Compound & Symmetry & System & Functional & Remark & Result & lab value \\
\hline
β-MoGe2 & I4/mmm & -1% biaxial strain in the (001) plane & PBEsol & - & lowest ω$_{opt}$(Γ) (< 0 if imaginary) 199.0 cm⁻¹ & - \\
YGa3O6 & R3 & - & PBE & - & average volume per atom 11.1 Å^3/atom & - \\
cubic K2SnBr6 & Fm-3m & - & PBE & - & average volume per atom 35.7 Å^3/atom & - \\
TiMoGe & R3m & - & PBE & doubtful & c-axis lattice parameter 10.49 angstrom & - \\
Co3Pd & P4/mmm & - & vdW-DF-cx & - & net spin moment 1.33 Bohr magnetons per atom & - \\
CoNiCu$_{2}$ & Imm2 & - & WC & - & net spin moment 0.48 Bohr magnetons per atom & - \\
spinel Na$_{2}$MoO$_{4}$ & - & uniaxially strained by -0.5% along [001] & PBEsol & - & lowest ω$_{opt}$(Γ) (< 0 if imaginary) 113.2 cm⁻¹; mean clamped-ion dielectric constant 2.944; n$_{avg}$ (long-wavelength limit, mean over directions) 1.716; birefringence Δn (n$_{e}$ − n$_{o}$) -0.003 & unstrained Na2MoO4 (Fd-3m): refractive index 1.714 \\
Cd3S2Se & P3m1 & -1.5% biaxial strain in the (0001) plane & PBE & - & cell length a 4.185 angstrom; c-axis lattice parameter 21.05 angstrom; mass density 4.995 g cm⁻³; average distance from each atom to its closest neighbor 2.577 angstrom; smallest first-neighbour distance of cadmium 2.554 angstrom; longest Cd–X distance (X = first-shell neighbor) 2.672 angstrom & - \\
In3GaNAs3 & Pm & - & PBE & - & calculated VBM–CBM gap 0.00 eV & - \\
GaAlPSb & R3m & - & LDA & doubtful & mean density of states in a window of roughly ±0.2 eV centred on E$_{F}$ 0.037 states/eV per atom & - \\
MoRu$_{11}$ & R32 & - & GFN1-xTB (tight binding) & - & lowest ω$_{opt}$(Γ) (< 0 if imaginary) 100.6 cm⁻¹ & - \\
ordered Ta$_{0.5}$Nb$_{0.5}$N & P$\bar{6}$m2 & P$\bar{6}$m2-ordered, unlike-pair fraction 25% & PET-MAD-S 1.6 (machine-learned potential) & - & average volume per atom 10.7 Å^3/atom & - \\